Calculated properties

According to PBE, Cu$_2$Co$_3$Ni$_3$ (R$\bar{3}$m) (at 20 GPa) has a magnetic moment of 0.79 μB per atom. According to PBE, CoNiAl$_2$ (Cmcm) (+2% biaxial strain in the (001) plane) has a magnetic moment of 0.13 μB per atom. According to LDA, W$_2$CoNi (P4/mmm) (remark: not the ground state) has a magnetic moment of 0.00 μB per atom. According to HSE06, VCuCl$_2$F (C2/m) has a magnetic moment of 0.00 μB per atom. At the HSE03 level, TiV$_3$O$_8$ (C2/m) shows a magnetic moment of 0.25 μB per atom. According to LAK, MoSnS$_2$Se$_2$ (P3m1) (on the lattice of ZrSnS2Se2) has a magnetic moment of 0.33 μB per atom. According to PBE, VNb$_2$TaSe$_8$ (Cmmm) has a magnetic moment of 0.14 μB per atom. According to LDA (VWN), CoPtAl$_2$ (P4/mmm) has a magnetic moment of 0.16 μB per atom.